| formula | symmetry | theory | result |
|---|---|---|---|
| InCuRb2I6 | R3 | HSE06 | calculated min. direct gap 1.57 eV |
| Co4MnP | Pmn2_1 | r²SCAN | density ρ 7.77 g/cm³; E_coh 4.41 eV per atom; N(EF) 0.287 per eV per atom |
| Ir5FeMnZr | I4mm | r²SCAN | density ρ 16.66 g/cm³; E_coh 6.65 eV per atom; N(EF) 0.664 per eV per atom |
| Mn3Pd | Pm-3m | PBE | magnetic moment 0.71 μB per atom |
| SnMnI4 | C2/m | r2SCAN+rVV10 | ΔHf -0.65 eV per atom |
| B6S | Pmna | r²SCAN | magnetic moment 0.00 μB per atom |
| ReHfSr2O6 | I4/m | r²SCAN | V/N 13.1 A^3/atom |
| NiRb5O2 | Immm | r²SCAN | max. atomic moment 0.87 μB; magnetization 0.04 T; magnitude of the spin polarisation P at the Fermi energy 55 %; FM stabilisation energy against the most favourable competing order 84 meV per magnetic atom |
| ZrSb | P6_3/mmc | PBE | density ρ 6.92 g/cm³; ΔE vs. competing phases 68 meV atom⁻¹; E_coh 5.10 eV per atom; N(EF) 0.75 per eV per atom |
| lead(II) hydroxide (Pb(OH)2) | Fdd2 | a fit to the RPA's screening (on r2SCAN's bands) | range-separation parameter of the model dielectric function 1.25 Å⁻¹ |
| CsFeMo2O8 | P-3 | r2SCAN+U | density ρ 3.83 g/cm³; ΔE vs. competing phases -14 meV atom⁻¹ |
| Ta2HfB4 | Immm | PBE | V/N 10.7 A^3/atom |